Calculated properties

LDA gives tetragonal Pb2TiSnO6 (space group P4/mmm) (remark: doubtful) a hole effective mass (harmonic mean over directions) of 0.513 m_e.
mBJ gives Pb2HfSnO6 (space group I4mm) (at 4 GPa) a hole effective mass (harmonic mean over directions) of 0.741 m_e.
PBE gives a 2D sheet of ScSbSe2Te a hole effective mass (harmonic mean over directions) of 0.399 m_e.
RPBE gives cubic B4PN3 (space group P-43m) a hole effective mass (harmonic mean over directions) of 0.427 m_e.
PBEsol gives CuScW2O8 (space group P2) (remark: doubtful) a hole effective mass (harmonic mean over directions) of 2.131 m_e.
r²SCAN predicts that monoclinic YLuSi2O7 (space group C2) (-0.8% uniaxial strain parallel to [001]) has a hole effective mass (harmonic mean over directions) of 2.452 m_e, an E_strained − E_unstrained of 0.384 meV/atom and a tension-positive uniaxial stress of -1.020 GPa.
revTPSS gives HfGeSi2O8 (space group Pmmm) (at 20 GPa) a hole effective mass (harmonic mean over directions) of 1.526 m_e.
PW91 predicts that trigonal GaB2N2P (space group P3m1) (at 15 GPa) has a hole effective mass (harmonic mean over directions) of 0.371 m_e.
PBEsol predicts that trigonal lanthanum scandate (space group P-3m1) has a hole effective mass (harmonic mean over directions) of 3.497 m_e.
PBEsol gives Ge3Si3N8 (space group P-6) (-2.25% biaxial strain in the (0001) plane) a hole effective mass (harmonic mean over directions) of 1.318 m_e and a mean biaxial stress (tension positive) of -10.50 GPa.
PBE gives cubic MgZnIn4O8 (space group F-43m) (remark: doubtful) a hole effective mass (harmonic mean over directions) of 1.681 m_e.
GFN1-xTB (tight binding) predicts that SiGe (space group P21/m) (+2.4% biaxial strain in the (001) plane, other dimensions held) (remark: doubtful: the gap is so narrow that the bands may be inverted) has a hole effective mass (harmonic mean over directions) of 0.165 m_e.